Crystal, Symmetry, Case, Theory, Remark, Defect formation energy [eV]
TaSiTe, P4/nmm, "neutral silicon-on-tantalum antisite defect, relative to the pure elements, supercell of 24 atoms", DFT (r2SCAN), doubtful: it includes the strain energy of another functional's geometry, 3.23
MgCrF6, P312, "neutral fluorine vacancy, relative to the pure elements, supercell of 24 atoms", DFT (r2SCAN), -, 2.85
La2Ni4P3, I-4m2, "neutral La interstitial, 36-atom cell, from the pure elements", DFT (r2SCAN), -, 2.10
Ti2As, P31m, "neutral arsenic vacancy (site 2 of 2), supercell of 54 atoms, under arsenic-rich conditions", PET-OMAD-S (machine-learned potential), -, 3.74
ScCoH3, Cmcm, "neutral interstitial hydrogen, relative to the pure elements, supercell of 40 atoms", DFT (PBEsol), -, 0.02
Y4PdGa12, Im-3m, "neutral yttrium vacancy, relative to the pure elements, supercell of 34 atoms", hybrid DFT (HSE06), doubtful: it includes the strain energy of another functional's geometry, 3.52
GeSi7C7Sn, Pmm2, "neutral interstitial carbon, relative to the pure elements, supercell of 32 atoms", BLYP, doubtful: it includes the strain energy of another functional's geometry, 3.71
Ag2SbBS4, Pmn2_1, "neutral boron vacancy, relative to the pure elements, supercell of 32 atoms", DFT (r2SCAN), -, 2.29
Ti5NbC3N3, P3m1, "neutral nitrogen vacancy (site 2 of 3), relative to the pure elements, supercell of 48 atoms", r2SCAN+D3(BJ), doubtful, 2.29
ordered W0.75Mo0.25Si2, P4/mmm, "neutral molybdenum-on-tungsten antisite defect (site 2 of 2), relative to the pure elements, supercell of 48 atoms", hybrid DFT (HSE06), doubtful: it includes the strain energy of another functional's geometry, -0.55
Sc6InAl5, Immm, "neutral scandium vacancy (next to 7 Al, 1 In and 6 Sc), relative to the pure elements, supercell of 24 atoms", mBEEF, doubtful: it includes the strain energy of another functional's geometry, 0.92
ordered HgS0.25Se0.25Te0.5, I-42m, "neutral mercury-on-sulfur antisite defect, relative to the pure elements, supercell of 32 atoms", DFT (r2SCAN), -, 1.75
Sr2ScSbO6, C2/m, "neutral Li interstitial, 30-atom cell, from the pure elements", DFT (LDA), doubtful: it includes the strain energy of another functional's geometry, 1.54
BaAuAl6, P4/mmm, "neutral interstitial aluminum, relative to the pure elements, supercell of 32 atoms", PBEsol+D3(BJ), doubtful: it includes the strain energy of another functional's geometry, 0.75
Ba3ScTi2O9, P-3m1, "neutral nitrogen at an interstitial site, relative to the pure elements, supercell of 30 atoms", vdW-DF2, doubtful: it includes the strain energy of another functional's geometry, 3.31
YSnSe2O, P4/nmm, "neutral selenium vacancy (4-fold site), relative to the pure elements, supercell of 30 atoms", HSE06+D3(BJ), doubtful: it includes the strain energy of another functional's geometry, 1.70
RuPdSi4, R-3m, "neutral ruthenium-on-palladium antisite defect, relative to the pure elements, supercell of 24 atoms", OFR2, doubtful: it includes the strain energy of another functional's geometry, 0.15
NbWMo2Se8, Cm, "neutral Se vacancy (site 2 of 8), 24-atom cell, from the pure elements", r2SCAN+rVV10, "doubtful: the cells may differ in a second way, such as a distortion that only some of them made, so their differences needn't come from the stated change", 3.44
ordered AgTe0.5S0.5, Pc, "neutral sulfur vacancy, relative to the pure elements, supercell of 32 atoms", DFT (PBEsol), -, 0.66
InB4Sb5, Cm, "neutral boron vacancy (site 2 of 2), relative to the pure elements, supercell of 30 atoms", hybrid DFT (HSE06), doubtful: it includes the strain energy of another functional's geometry, 0.70
AlB2P3, P3m1, "neutral aluminum vacancy (site 2 of 2), relative to the pure elements, supercell of 36 atoms", PET-OMat-S (machine-learned potential), -, 1.15
Pb3S2Se, P4/mmm, "neutral lead vacancy (next to 6 S), relative to the pure elements, supercell of 24 atoms", hybrid DFT (HSE06), doubtful: it includes the strain energy of another functional's geometry, 3.01
Y6Ge3Se2Te, C2/m, "neutral yttrium vacancy (next to 3 Ge, 2 Se and 1 Te), relative to the pure elements, supercell of 36 atoms", BEEF-vdW, doubtful: it includes the strain energy of another functional's geometry, 4.20
Nb3Mo2, I4/mmm, "neutral molybdenum vacancy, supercell of 25 atoms, under molybdenum-rich conditions", hybrid DFT (HSE06), doubtful: it includes the strain energy of another functional's geometry, 3.17